Ta2Cd2O7 (space group C2/m, No. 12) was studied in DFT-r2SCAN, where its median optical excitation energy equals 8.489 eV. Os2SiGe (space group P21, No. 4) was studied in HSEsol, where its median optical excitation energy equals 3.996 eV. Within DFT-PBEsol, Sr3Al3SiGeNbO14 (space group P3, No. 143) is found to have a median optical excitation energy of 9.795 eV and a formation energy referenced to the P321 phases of Sr3Al3Ge2NbO14 and Sr3Al3Si2NbO14 of 0.291 meV/atom. IrRh3P8 (space group P1) was studied in LC-ωPBE, where its median optical excitation energy equals 8.998 eV.